DFT results

* (001)-oriented anatase TiO2 after surface hydroxylation (4.7 × 10¹⁴ terminal OH groups/cm²), surface Ti atom (bonded to 6 O; 1.4 Å below the adsorbate-free surface's top heavy atom) beside intact adsorbed HfCl4, adsorbate coverage of 0.78 per nm²: PBEsol ΔSCF on r2SCAN+rVV10 geometries (remark: its lab check passed, but had no case like this; the real surface's full reconstruction is left out; its calibration, in a metal, may not carry over; less sure for a transition metal in a compound) Ti 2p3/2 core ionization energy (relative to the vacuum level of the surface with no adsorbate, calibrated using one experimental peak) 462.66 eV
* bare TiN(100) surface, surface Ti atom (bonded to 5 N, and to C of the adsorbate; 0.1 Å above the adsorbate-free surface's top heavy atom) beside the adsorbed product of the step AlMe3 → AlMe2* + Me*, adsorbate coverage of 0.86 per nm²: PBEsol ΔSCF on r2SCAN+rVV10 geometries (remark: its lab check passed, but had no case like this; the program warned about the relaxation's electronic state; its calibration, in a metal, may not carry over; the product may have lower forms) Ti 2p3/2 core-level binding energy (CLBE, Fermi-level reference, aligned to one measured peak) 455.00 eV